DFT results

Within rev-vdW-DF2, SbCoO2S (Pmm2) (at 4.5 GPa) is found to have a net moment of 0.0 μB/atom.

Within PBE, InGaPAs (P-4m2) is found to have a calculated band gap of 0.2 eV.

Within r2SCAN, SnTiMg4O8 (F-43m) (+1.5% shear strain between [110] and [001]) is found to have a mean distance to the nearest neighbour of 1.945 Å, a shortest distance from Mg to its first shell of neighbours of 2.044 Å and a longest distance from Mg to its first shell of neighbours of 2.112 Å.

In experiments on NbF5 (C2/m), the formation enthalpy is -1813.8 kJ/mol (298 K). niobium pentafluoride (NbF5) (I4/m) was studied in PBE+D3(BJ), where its energy of formation equals -3.0 eV/atom.

Within r2SCAN, In3P2As (Imm2) is found to have a lattice constant a of 4.223 Å, a lattice constant b of 12.67 Å, a lattice constant c of 5.971 Å, a density of 5.004 g/cm³ and a mean distance to the nearest neighbour of 2.570 Å.

A 2D sheet of ReWS4 (-2% uniaxial strain in its plane, at right angles to a shortest lattice vector) was studied in r2SCAN, where its density of states within about 0.2 eV of the Fermi level equals 0.472 states/eV per atom.

Experiment gives TiO2 (P42/mnm) a Poisson's ratio of 0.28 (296 K, purity 99.6%, sample density 4.01 g/cm3). Experiment gives TiO2 (rutile, P42/mnm) a shear modulus of 112.4 GPa (298 K, isotropic average) and a Young's modulus of 290 GPa. Within PBEsol, fluorite titanium dioxide (Fm-3m) is found to have a shear modulus (Hill average) of 87.73 GPa, a Young's modulus (Hill average) of 237.4 GPa, an elastic constant C12 of 89.52 GPa, an elastic constant C44 of 31.39 GPa and a Poisson's ratio (Hill average) of 0.353.

Within r2SCAN, AlScN2 (P3m1) is found to have a calculated smallest direct gap of 3.263 eV.

Within PET-MAD-S 1.6 (machine-learned potential), Nb4AsP3 (Cc) (Cc order with 50% unlike pairs) is found to have a bulk modulus of 167 GPa.

In3PAsBi (Pm) was studied in MACE-MPA-0 (machine-learned potential), where its volume equals 32 Å³/atom.

Within PBEsol, ZnAuSc (Cmcm) is found to have an elastic Debye temperature of 262.0 K.

La3BiAl2O9 (P4/mmm) was studied in PBE (remark: doubtful), where its density of states within about 0.4 eV of the Fermi level equals 0.314 states/eV per atom.

Within PBE, ZrSe (P63/mmc) is found to have a density of states within about 0.2 eV of the Fermi level of 0.369 states/eV per atom and a mean Fermi velocity of 4.207 10⁵ m/s.

Within PBE, TaNbV2N4 (Pm) (-0.75% uniaxial strain along [100]) is found to have a lattice constant a of 7.382 Å, a lattice constant b of 2.877 Å, a lattice constant c of 7.451 Å, a density of 9.119 g/cm³, a mean distance to the nearest neighbour of 2.107 Å and a shortest distance from V to its first shell of neighbours of 2.061 Å.

Within PBE+D3, AlTlPAs (P3m1) (remark: without LO-TO splitting) is found to have a top optical phonon of 365 cm-1.

Within PBE+D3(BJ), cinnabar-type mercury selenide (-1% biaxial strain in the (0001) plane) is found to have a strain normal to the (0001) plane of 0.860 %.